DFT results

| compound | space group | theory | result |
|---|---|---|---|
| Sr4GaSb4 | No. 137 | r²SCAN+rVV10 | n(Ga 4s) per atom summed over filled states 1.2; occupied Ga 4s band center relative to the Fermi level -6.97 eV; n(Ga 4p) per atom summed over filled states 2.2; n(Sb 5s) per atom summed over filled states 1.7; occupied Sb 5s band center relative to the Fermi level -8.34 eV; n(Sb 5p) per atom summed over filled states 4.4 |
| WPt5 | No. 189 | DFT-r2SCAN | n(W 5d) per atom summed over filled states 4.7; occupied W 5d band center relative to the Fermi level -3.69 eV; n(Pt 5d) per atom summed over filled states 8.9; occupied Pt 5d band center relative to the Fermi level -3.84 eV |
| C9H8Cl3NO2 | P-1 | r²SCAN+rVV10 | n(C 2p) per atom summed over filled states 2.6; centre of gravity of the occupied C 2p states with respect to the top of the valence band -5.81 eV; n(H 1s) per atom summed over filled states 0.6; centre of gravity of the occupied H 1s states with respect to the top of the valence band -6.27 eV; n(O 2p) per atom summed over filled states 4.5; centre of gravity of the occupied O 2p states with respect to the top of the valence band -5.46 eV |
| In5GaS7 | No. 11 | DFT-r2SCAN | n(S 3p) per atom summed over filled states 4.6; centre of gravity of the occupied S 3p states with respect to the top of the valence band -2.96 eV |
| DyAgSe2 | No. 109 | DFT-r2SCAN | n(Ag 4d) per atom summed over filled states 9.9; centre of gravity of the occupied Ag 4d states with respect to the top of the valence band -3.79 eV; n(Dy 5d) per atom summed over filled states 1.8; n(Se 4p) per atom summed over filled states 4.8; centre of gravity of the occupied Se 4p states with respect to the top of the valence band -3.20 eV |
| CaPd2Ga3 | No. 191 | DFT-r2SCAN | n(Pd 4d) per atom summed over filled states 9.3; occupied Pd 4d band center relative to the Fermi level -3.77 eV; n(Ga 4s) per atom summed over filled states 1.1; occupied Ga 4s band center relative to the Fermi level -7.08 eV; n(Ga 4p) per atom summed over filled states 2.3; occupied Ga 4p band center relative to the Fermi level -3.46 eV |
| Ca4AgAu5 | P4/mmm | DFT-r2SCAN | n(Ag 4d) per atom summed over filled states 9.9; occupied Ag 4d band center relative to the Fermi level -4.68 eV; n(Au 5d) per atom summed over filled states 9.8; occupied Au 5d band center relative to the Fermi level -4.58 eV |
| C11H9Cl2NO5 | No. 2 | r²SCAN+rVV10 | n(C 2p) per atom summed over filled states 2.5; centre of gravity of the occupied C 2p states with respect to the top of the valence band -5.71 eV; n(H 1s) per atom summed over filled states 0.5; centre of gravity of the occupied H 1s states with respect to the top of the valence band -6.98 eV; n(O 2p) per atom summed over filled states 4.7; centre of gravity of the occupied O 2p states with respect to the top of the valence band -4.15 eV |